DFT results

When IrSn2Pb2 [Pnc2] is calculated with rev-vdW-DF2 (remark: doubtful: it includes the strain energy of another functional's geometry), the E_f is -0.07 eV atom⁻¹.

When SnInNi6Sc8 [P2/m] is calculated with DFT (PBEsol), the E_f is -0.49 eV atom⁻¹.

When InNi8Sc3 [P3m1] is calculated with MS0 (remark: doubtful: it includes the strain energy of another functional's geometry), the E_f is -0.43 eV atom⁻¹.

We ran DFT-LDA on Mn4ScLuC4 [F222] (remark: doubtful: it includes the strain energy of another functional's geometry) and found that its E_f is -0.41 eV atom⁻¹.

When Ga2SeS [R3m] is calculated with SevenNet-0+D3(BJ) (machine-learned potential), the E_f is -0.64 eV atom⁻¹.

When ordered NiSe1.5S0.5 [C2/m] is calculated with rVV10, the E_f is -0.29 eV atom⁻¹.

We ran r2SCAN meta-GGA on Ga3In2ScN6 [P3m1] and found that its E_f is -0.59 eV atom⁻¹.

We ran PET-MAD-S 1.6+D3(BJ) (machine-learned potential) on Ba3TaN3 [Cmcm] and found that its E_f is -1.05 eV atom⁻¹.

When In3Se4 [C2/m] is calculated with r2SCAN+SOC (remark: doubtful: it includes the strain energy of another functional's geometry), the E_f is -0.61 eV atom⁻¹.

When SnPb4Se4Te [Cm] is calculated with r2SCAN meta-GGA, the E_f is -0.59 eV atom⁻¹.

When InAuHf [P-6m2] is calculated with BEEF-vdW (remark: doubtful: it includes the strain energy of another functional's geometry), the E_f is -0.19 eV atom⁻¹.

We ran PET-OMat-S (machine-learned potential) on La4N2SSe2 [C2/m] and found that its E_f is -1.90 eV atom⁻¹.

When Ni3Cd4 [I4/mmm] is calculated with PET-OMat-S (machine-learned potential), the E_f is 0.05 eV atom⁻¹.

When Ag12In2Sn [I4/m] is calculated with r2SCAN meta-GGA, the E_f is -0.02 eV atom⁻¹.

We ran r2SCAN meta-GGA on GaCu3Mg2 [P6_3/mmc] and found that its E_f is -0.23 eV atom⁻¹.

We ran DFT (PBEsol) on CdHg2S3 [Cc] and found that its E_f is -0.35 eV atom⁻¹.

When Bi3Sb3S2Te7 [P1] is calculated with rVV10, the E_f is -0.20 eV atom⁻¹.

When ordered Ga2S2Te0.75Se0.25 [Pmm2] is calculated with PBEsol+D3(BJ) (remark: doubtful: it includes the strain energy of another functional's geometry), the E_f is -0.68 eV atom⁻¹.

We ran r2SCAN meta-GGA on Ga2Zr [Cmmm] and found that its E_f is -0.62 eV atom⁻¹.

We ran DFT (PBEsol) on α-Sr2VO4 [I4/mmm] and found that its E_f is -2.89 eV atom⁻¹.

We ran r2SCAN+D3(BJ) on Ba2Ag2Sn [C2/c] (remark: doubtful: it includes the strain energy of another functional's geometry) and found that its E_f is -0.48 eV atom⁻¹.

We ran MS0 on Cu2MoTi5 [I4/mmm] (remark: doubtful: it includes the strain energy of another functional's geometry) and found that its E_f is -0.07 eV atom⁻¹.

When Mo3TaSe4S2Te2 [Cm] is calculated with r2SCAN meta-GGA (remark: doubtful: it includes the strain energy of another functional's geometry), the E_f is -0.71 eV atom⁻¹.

We ran r2SCAN+SOC on Cu2Au3Ge [P4/mmm] (remark: doubtful: it includes the strain energy of another functional's geometry) and found that its E_f is 0.06 eV atom⁻¹.